## C₁₇H₁₀N₅O₈Te₄ (space group P1̄, #2)
rVV10 results
frequency of the lowest Γ-point optical mode (negative values denote imaginary frequencies): 20.98 cm^-1

## Bi₃InTe₆ (space group R3m, #160)
PET-OMAD-S+D3(BJ) (machine-learned potential) results
frequency of the lowest Γ-point optical mode (negative values denote imaginary frequencies): 25.78 cm^-1

## H3Te2 (space group P1)
r²SCAN+D3(BJ) results
frequency of the lowest Γ-point optical mode (negative values denote imaginary frequencies): 27.80 cm^-1

## LuHfNO₂ (space group Imma, #74)
MACE-MPA-0 (machine-learned potential) results
frequency of the lowest Γ-point optical mode (negative values denote imaginary frequencies): -186.2 cm^-1

## ZrMoCrN₃ (space group Imm2, #44)
PET-OMat-S (machine-learned potential) results
frequency of the lowest Γ-point optical mode (negative values denote imaginary frequencies): -265.2 cm^-1

## W3Mo2N5 (space group Cm)
PET-OMat-S (machine-learned potential) results
frequency of the lowest Γ-point optical mode (negative values denote imaginary frequencies): 110.7 cm^-1

## Hg₂BeTe₃ (space group I4/mmm, #139)
PBEsol results
frequency of the lowest Γ-point optical mode (negative values denote imaginary frequencies): -265.7 cm^-1

## Mn5Fe2Ni7 (space group P4/mmm)
PBEsol results
frequency of the lowest Γ-point optical mode (negative values denote imaginary frequencies): 64.16 cm^-1

## TiAuNiGa (space group F4̄3m, #216)
vdW-DF3-opt1 results
frequency of the lowest Γ-point optical mode (negative values denote imaginary frequencies): 68.41 cm^-1

## Cd2ZnS2Se (space group P3m1), at 4.5 GPa
PBEsol results
frequency of the lowest Γ-point optical mode (negative values denote imaginary frequencies): 27.01 cm^-1

## CaPdIn6 (space group P4/mmm)
PET-OMAD-S (machine-learned potential) results
frequency of the lowest Γ-point optical mode (negative values denote imaginary frequencies): 33.90 cm^-1

## Ag₄In₃SbO₄S₄ (space group I4mm, #107)
SevenNet-0 (machine-learned potential) results
frequency of the lowest Γ-point optical mode (negative values denote imaginary frequencies): -64.13 cm^-1

## Co₆Cu (space group C2/m, #12)
MACE-MPA-0 (machine-learned potential) results
frequency of the lowest Γ-point optical mode (negative values denote imaginary frequencies): 124.8 cm^-1

## ordered GaTe₀.₅Se₀.₅ (space group P6₃mc, #186)
r²SCAN+D3(BJ) results
frequency of the lowest Γ-point optical mode (negative values denote imaginary frequencies): 30.69 cm^-1

## C11H6ClO3P (space group P-1), at 1.5 GPa
rVV10 results
frequency of the lowest Γ-point optical mode (negative values denote imaginary frequencies): 46.10 cm^-1

## ScSn₂N₃ (space group P3̄m1, #164)
PET-OMAD-S (machine-learned potential) results
frequency of the lowest Γ-point optical mode (negative values denote imaginary frequencies): -474.8 cm^-1

## Sr₄In₅La (space group P4/mmm, #123)
MACE-MPA-0 (machine-learned potential) results
frequency of the lowest Γ-point optical mode (negative values denote imaginary frequencies): 33.22 cm^-1

## Ga₃Al₅N₇As (space group P3m1, #156)
PET-OMat-S (machine-learned potential) results
frequency of the lowest Γ-point optical mode (negative values denote imaginary frequencies): 28.63 cm^-1

## CsNa₂NbSe₄ (space group I4̄2m, #121)
PBEsol results
frequency of the lowest Γ-point optical mode (negative values denote imaginary frequencies): 35.08 cm^-1

## MoPd₃Ni (space group C2/c, #15)
PET-OMat-S (machine-learned potential) results
frequency of the lowest Γ-point optical mode (negative values denote imaginary frequencies): 51.51 cm^-1

## CdSrCrSnO6 (space group F-43m)
MACE-MPA-0 (machine-learned potential) results
frequency of the lowest Γ-point optical mode (negative values denote imaginary frequencies): -238.8 cm^-1

## InSnBi (space group I4mm, #107)
r2SCAN results
frequency of the lowest Γ-point optical mode (negative values denote imaginary frequencies): 20.48 cm^-1

## MoPd₁₂ (space group Im3̄, #204)
PBEsol results
frequency of the lowest Γ-point optical mode (negative values denote imaginary frequencies): 79.28 cm^-1

## KAg₃ZnC₆N₆ (space group P312, #149)
SevenNet-0 (machine-learned potential) results
frequency of the lowest Γ-point optical mode (negative values denote imaginary frequencies): 28.93 cm^-1